DFT results

SnCs2Br3Cl3 (#160), periodic 1/1 multilayer; LDA; calculated band gap Eg 1.68 eV
ordered Hf0.5Zr0.5S0.5Se0.5Te (#156), periodic 1/1 multilayer; PBE+D3(BJ); formation energy per atom -1.17 eV atom⁻¹
ordered Cd0.75Zn0.25S0.5Te0.5 (#6); PET-MAD-S 1.6 (machine-learned potential); Hill-averaged shear modulus GH 17.29 GPa; Hill-averaged Young's modulus 46.42 GPa; highest phonon frequency at q = 0 for the cell used in the calculation 272.7 cm-1; polycrystalline Poisson's ratio ν (Hill average) 0.342; polycrystalline longitudinal elastic wave velocity vl 3.697 km s⁻¹; aggregate shear-wave velocity VS 1.811 km s⁻¹
SnSeTe, ultrathin sheet, bilayer, 0° twist, Te atop Te; revPBE+D3(BJ); D(E) averaged from about 0.2 eV below to about 0.2 eV above EF 0.307 states/eV per atom; interlayer binding energy of the bilayer 0.612 J/m^2
NbSe2, ultrathin sheet, bilayer, 180° twist, Se on top of Se; PBE+D3(BJ); a 3.423 Å; mean NN distance 2.594 Å; vertical distance between the top and bottom atoms 10.12 Å; center-to-center interlayer distance 6.745 Å
PtPdGeSi (#31), periodic 2/2 multilayer; revPBE (remark: doubtful: it includes the strain energy of another functional's geometry); formation energy per atom -0.50 eV atom⁻¹
BaAsP (#191), periodic 2/2 multilayer; PBE; density ρ 4.971 g/cm3; mean NN distance 2.878 Å; a 4.497 Å; length of lattice vector c 18.55 Å; average bond length from As to its 3 closest atoms 2.596 Å; average bond length from P to its 3 closest atoms 2.596 Å
InGa2N3 (#156); PBE; formation energy per atom -0.23 eV atom⁻¹
ordered Hf0.25Zr0.25Ti0.5N (#8), periodic 1/1 multilayer; LDA; formation energy per atom -2.12 eV atom⁻¹
GaSrSi (#51), periodic 1/1 multilayer; r2SCAN+rVV10; D(E) averaged from about 0.4 eV below to about 0.4 eV above EF 0.405 states/eV per atom
IrAlCu2Ni2Mo2 (#47), periodic 2/2 multilayer; PBE; formation energy per atom 0.03 eV atom⁻¹
CaCl2, ultrathin sheet; optB88-vdW; formation energy per atom -2.70 eV atom⁻¹
NiCuFe2 (#123); MACE-MPA-0 (machine-learned potential); bulk elastic modulus 173 GPa
CdPb3Te2Se2 (#8), periodic 1/1 multilayer; GFN1-xTB (tight binding); Hill-averaged shear modulus GH 27.73 GPa; Hill-averaged Young's modulus 73.73 GPa; highest phonon frequency at q = 0 for the cell used in the calculation 164.0 cm-1; polycrystalline Poisson's ratio ν (Hill average) 0.330; polycrystalline longitudinal elastic wave velocity vl 3.556 km s⁻¹; aggregate shear-wave velocity VS 1.792 km s⁻¹
NiCoFe2B4 (#6), periodic 1/1 multilayer; AM05; D(E) averaged from about 0.4 eV below to about 0.4 eV above EF 0.591 states/eV per atom; highest spin moment of any atom 0.834 μB
AlPt4La2GeSi2 (#99), periodic 1/1 multilayer; PBE; volume per atom 19.1 Å³/atom
VNbN2 (P-6m2); PBE; D(E) averaged from about 0.4 eV below to about 0.4 eV above EF 0.172 states/eV per atom
ZnCdHg2S4 (Pm), 3 + 3 superlattice; PBEsol; average bond length from Cd to its 4 closest atoms 2.509 Å; average bond length from Zn to its 4 closest atoms 2.367 Å
CrVS4 (#17), periodic 2/2 multilayer; MACE-MPA-0 (machine-learned potential); Hill-averaged shear modulus GH 9.31 GPa; Hill-averaged Young's modulus 23.86 GPa
ordered TiPtSi0.5Ge0.5 (#115), periodic 1/1 multilayer; PET-OMAD-S+D3(BJ) (machine-learned potential); Hill-averaged shear modulus GH 67.34 GPa; Hill-averaged Young's modulus 179.8 GPa; polycrystalline Poisson's ratio ν (Hill average) 0.335; polycrystalline longitudinal elastic wave velocity vl 5.245 km s⁻¹; aggregate shear-wave velocity VS 2.611 km s⁻¹; Debye temperature (elastic) 343.1 K
Y4SbBi3 (#221); PET-OMAD-S+D3(BJ) (machine-learned potential); Hill-averaged shear modulus GH 35.78 GPa; Hill-averaged Young's modulus 90.23 GPa; elastic stiffness c11 169.2 GPa; elastic stiffness c12 9.73 GPa; elastic stiffness c44 19.50 GPa; highest phonon frequency at q = 0 for the cell used in the calculation 168.1 cm-1
Co2HfSi (#123); PBEsol; D(E) averaged from about 0.4 eV below to about 0.4 eV above EF 0.692 states/eV per atom
Sn5PbLaCa (#25), periodic 1/1 multilayer; PET-OMat-S (machine-learned potential); volume per atom 28.1 Å³/atom
cubic LaTiO3 (Pm-3m); PBE; D(E) averaged from about 0.4 eV below to about 0.4 eV above EF 0.459 states/eV per atom